According to r2SCAN meta-GGA, Sn2YCa (Pmc21) has an elastic constant (C44) of 29.7 GPa, an elastic constant (C55) of 50.3 GPa and an elastic constant (C66) of 30.2 GPa. At the r2SCAN+rVV10 level, C24H30B2N2O2 (P-1) shows an electron density of states mass of 5.6 m_e, an effective density of conduction states at 300 K of 3.3e+20 per cm³, a distance to the next conduction band of 0.74 eV, a hole mass of 23 m_e, a hole density of states mass of 12 m_e and an effective density of valence states at 300 K of 9.9e+20 per cm³. According to r2SCAN meta-GGA, NbSr3N3 (P63/m) has a nearest neighbours (Nb–N) of 1.94 Å and a nearest neighbours (Sr–N) of 2.58 Å. According to r2SCAN+rVV10, HgTmFrSe3 (Cmcm) has a mean electron effective mass of 0.26 m_e. According to r2SCAN meta-GGA, Ni2ZrGe2 (I4/mmm) has a nearest neighbours (Ni–Ge) of 2.31 Å and a nearest neighbours (Zr–Ge) of 2.97 Å. According to r2SCAN meta-GGA, Ba2RhPd3In4 (P-4m2) has a states at the Fermi level of 0.67 per eV per atom. At the r2SCAN+rVV10 shifted to the HSE06 gap level, Gd2BaCl8 (C2/m) shows a refractive index at long wavelengths of 1.86, an electronic permittivity of 3.45, a refractive index at 589 nm of 1.88, a birefringence at long wavelengths of 0.043, a birefringence at 589 nm of 0.045 and a Abbe number of 45. According to r2SCAN+U+rVV10, MnPbCs2Br6 (P-3m1) has an electrons per atom (filled shells, Cs 5p) of 6.0, a band centre from the valence band top (filled shells, Cs 5p) of -7.22 eV, an electrons per atom (filled shells, Pb 6s) of 2.0, a band centre from the valence band top (filled shells, Pb 6s) of -6.29 eV, an electrons per atom (filled shells, Pb 6p) of 1.5 and an electrons per atom (filled shells, Mn 3d) of 5.2. At the r2SCAN+rVV10 level, SnFrSbTe3 (P21/m) shows a nearest neighbours (Sn–Te) of 2.86 Å, a nearest neighbours (Sb–Te) of 2.94 Å and a nearest neighbours (Fr–Te) of 3.89 Å. At the r2SCAN meta-GGA level, BaAl2Si2 (I4/mmm) shows a field gradient Vzz (Ba) of -0.83 ×10²¹ V/m², a field gradient's asymmetry (Ba) of 0.00, a quadrupole coupling size (Ba) of 4.76 MHz, a highest NQR line (Ba) of 2.38 MHz, a field gradient Vzz (Al) of -0.99 ×10²¹ V/m² and a field gradient's asymmetry (Al) of 0.00. According to r2SCAN+U, W2FrO6 (I41/amd) has a computed whole band gap of the insulating spin of 3.59 eV. According to r2SCAN+rVV10, Ga2AgCuPo2Se2 (C2) has a mean Bader basin volume (Cu) of 16.9 Å³, a mean Bader basin volume (Ag) of 23.9 Å³, a mean Bader basin volume (Ga) of 17.9 Å³, a mean Bader basin volume (Po) of 39.2 Å³ and a mean Bader basin volume (Se) of 30.2 Å³. At the r2SCAN meta-GGA level, Zn6Au2Mg (C2/m) shows an elastic constant (C11) of 99.0 GPa, an elastic constant (C12) of 90.5 GPa, an elastic constant (C13) of 63.4 GPa, an elastic constant (C22) of 164 GPa, an elastic constant (C23) of 69.6 GPa and an elastic constant (C33) of 119 GPa. At the r2SCAN meta-GGA level, ZnCaOS (Pnma) shows an electron density of states mass of 0.31 m_e, an effective density of conduction states at 300 K of 4.4e+18 per cm³, a distance to the next conduction band of 0.99 eV, a hole mass of 0.67 m_e, a hole density of states mass of 0.99 m_e and an effective density of valence states at 300 K of 2.5e+19 per cm³. At the r2SCAN meta-GGA level, Ga2MnSe4 (I-42m) shows a mean spins with what they induce (Mn) of 5 μB. According to r2SCAN meta-GGA, GaRhRuY2 (Imm2) has a nearest neighbours (Ru–Ga) of 2.51 Å, a nearest neighbours (Rh–Ga) of 2.56 Å and a nearest neighbours (Y–Rh) of 2.93 Å. According to r2SCAN meta-GGA, MnRuIrAl (F-43m) has an interband ε2 (0.5 eV) of 28, an interband ε2 (0.75 eV) of 12, an interband ε2 (1 eV) of 22, an interband ε2 (1.25 eV) of 26, an interband ε2 (1.5 eV) of 26 and an interband ε2 (2 eV) of 25. According to r2SCAN meta-GGA, Zn3Au3Zr2 (R3m) has a colour CIELAB (L*) of 75, a colour CIELAB (a*) of 1, a colour CIELAB (b*) of 1 and a colour CIELAB (C*) of 1. According to r2SCAN with spin–orbit coupling, ScSeAt (Pmmn) has a valence spin splitting of 0.00 meV, a valence spin splitting coefficient α of 0.00 eV Å, a conduction spin splitting of 0.00 meV and a conduction spin splitting coefficient α of 0.00 eV Å. According to r2SCAN meta-GGA, PbTaTi2 (P4/mmm) has a mean interband ε2 from 800 to 2500 nm of 30. At the r2SCAN meta-GGA level, Fe4TaZr5 (P4/mmm) shows a mean Bader charge (Zr) of 1.16 e, a mean Bader charge (Ta) of -0.84 e and a mean Bader charge (Fe) of -1.23 e. At the r2SCAN meta-GGA level, BaAg2Sn2 (I4/mmm) shows a nearest neighbours (Ag–Sn) of 2.82 Å and a nearest neighbours (Ba–Sn) of 3.72 Å. At the HSE06 hybrid DFT level, InPtCa2O6 (P21/c) shows a sizes of the largest moments within atomic spheres (Pt) of 0.39 μB. At the r2SCAN+rVV10 level, Ba2SiS4 (Ama2) shows a mean Bader charge (Ba) of 1.51 e, a mean Bader charge (Si) of 2.68 e and a mean Bader charge (S) of -1.42 e.